First-principles data

Compound  Symmetry  System  Theory  Remark  on-site IFC along the stiffest principal axis (rest of the lattice fixed) [eV/Å²]  Self-force constant along the middle principal axis with the rest of the lattice frozen [eV/Å²]  Smallest eigenvalue of the on-site force-constant matrix with all other atoms held fixed [eV/Å²]
diamond cubic elemental silicon  -  germanium–silicon complex (Ge$_{\mathrm{Si}}$–Si$_{\mathrm{i}}$), charge +2, C2v symmetry, atom: the defect's Si, with 9 Si and 1 Ge as neighbours  r2SCAN  -  6.07  5.95  5.92
alpha-quartz SiO2  P3221  C on O's site next to interstitial K, charge +1, C1 symmetry, atom: the defect's C, with 2 Si and 1 K as neighbours  r2SCAN  -  39.4  8.58  6.51
4H-SiC  P63mc  interstitial F next to interstitial O, 4H polytype, charge -1, Cs symmetry, atom: the defect's O, with 1 C and 2 Si as neighbours  r2SCAN  -  53.8  25.8  4.13
beta-trisilicon tetranitride  P6$_{3}$/m, #176  carbon–germanium complex (CSi–GeSi), charge -1, C1 symmetry, atom: the defect's C, with 3 N as neighbours  r2SCAN  the defect has a further local mode, which wasn't calculated  38.4  37.6  7.10
monoclinic hafnium(IV) oxide  -  carbon–titanium complex (CO–TiHf), charge +2, at a 3-fold site of O, C1 symmetry, atom: the defect's C, with 2 O, 1 Ti and 2 Hf as neighbours  r2SCAN  -  29.1  21.2  11.3
alpha-aluminum(III) oxide  R$\bar{3}$c, #167  carbon–carbon complex (CAl–CAl), charge +2, Ci symmetry, atom: the other of the defect's two C, with 3 O as neighbours  r2SCAN  -  74.2  60.7  23.7
hafnon (hafnium(IV) silicate)  -  boron–fluorine complex (BSi–FO), charge 0, Cs symmetry, atom: the defect's F, with 2 Hf, 1 B and 2 O as neighbours  r2SCAN  -  15.3  8.55  2.74